At the r2SCAN meta-GGA level, the W₂VGeSi₅ (100) surface [Fmm2, No. 42] (4.5 Å thick layer) shows an E_surf of 2.12 J/m^2.
According to MACE-MPA-0 (machine-learned potential), the TaCoBaO₅ (010) surface [C2/c, No. 15] (9.5 Å thick layer) has an E_surf of 1.43 J/m^2.
At the MACE-MPA-0 (machine-learned potential) level, the VHfO₄ (100) surface [C2/m, No. 12] (6.0 Å thick layer) shows an E_surf of 0.55 J/m^2.
According to r2SCAN meta-GGA, the Zr₃MgN₄ (100) surface [I4/mmm, No. 139] (11.3 Å thick layer) has an E_surf of 1.53 J/m^2.
According to r²SCAN+SOC, the AlCu₂Pt (110) surface [F-43m, No. 216] (4.2 Å thick layer) (remark: doubtful: it includes the strain energy of another functional's geometry) has an E_surf of 1.58 J/m^2.
According to r2SCAN meta-GGA, the In₃ZrHf₂ (010) surface [Cmmm, No. 65] (6.6 Å thick layer) has an E_surf of 1.48 J/m^2.
According to r2SCAN meta-GGA, the yttrium fluoroselenide (11-20) surface [P6₃/mmc, No. 194] (3.9 Å thick layer) has an E_surf of 0.38 J/m^2.
At the HSE06 hybrid DFT level, the MnSn₂Te₄ (100) surface [C2/m, No. 12] (20.3 Å thick layer) (remark: doubtful: it includes the strain energy of another functional's geometry) shows an E_surf of 0.27 J/m^2.
At the DFT-LDA level, the (110) surface of VNi2Al [P4/mmm] (5.6 Å film) (remark: doubtful: it includes the strain energy of another functional's geometry) shows an E_surf of 2.45 J/m^2.
At the r²SCAN+SOC level, the (110) surface of Bi2Pd [Fm-3m] (11.9 Å film) shows an E_surf of 0.44 J/m^2.
According to rev-vdW-DF2, the PtLaMg₂ (010) surface [Cmcm, No. 63] (15.5 Å thick layer) (remark: doubtful: it includes the strain energy of another functional's geometry) has an E_surf of 0.99 J/m^2.
At the r2SCAN meta-GGA level, the IrRuLaB₂ (100) surface [I-4m2, No. 119] (3.9 Å thick layer) shows an E_surf of 2.05 J/m^2.
In the lab, Na (bcc, Im-3m) shows a mean surface energy of 0.273 J/m² (polycrystal, ultrasonic measurement). According to EAM (force field), the body-centered cubic sodium (111) surface (9.6 Å thick layer) has an E_surf of 0.18 J/m^2.
According to r2SCAN meta-GGA, the (110) surface of AgCu3 [Imma] (7.9 Å film) has an E_surf of 1.52 J/m^2.
According to r2SCAN meta-GGA, the Al₄PtGe (101) surface [P4/mmm, No. 123] (10.3 Å thick layer) has an E_surf of 0.97 J/m^2.
At the GGA-PBEsol level, the SnZr₂ (101) surface [I4/mcm, No. 140] (6.6 Å thick layer) shows an E_surf of 1.67 J/m^2.